{"formula": "Cd2RhY", "sg": "Cmcm", "xc": "r²SCAN", "bulk modulus [GPa]": 88}
{"formula": "Ag2BaS2", "sg": "P-3m1", "xc": "HSE", "calculated band gap [eV]": 1.96}
{"formula": "GaCa2PN4 (110)", "sg": "Pmn21", "xc": "r²SCAN", "surface energy [J/m2]": 0.63}
{"formula": "TiAs2 (010)", "sg": "Pnnm", "xc": "r²SCAN", "surface energy [J/m2]": 1.00}
{"formula": "CoSr2Si2O7", "sg": "P-421m", "xc": "r2SCANh", "volume [Å³/atom]": 13.8}
{"formula": "Ga2Mo2C (0001)", "sg": "P63/mmc", "xc": "RPBE", "adsorption energy of O by RPBE [eV]": -0.39, "adsorption energy of C by RPBE [eV]": 2.39, "adsorption energy of C less that of O by RPBE [eV]": 2.78}
{"formula": "Al2CdGeN4", "sg": "I-42m", "case": "start: r²SCAN", "xc": "GW (G₀W₀@r2SCAN)", "calculated band gap [eV]": 3.70}
{"formula": "Fe2Dy3Si3", "sg": "Cmcm", "xc": "r²SCAN", "density [g/cm³]": 7.59, "energy above competing phases [meV/atom]": 34, "states at Fermi level [per eV per atom]": 0.60}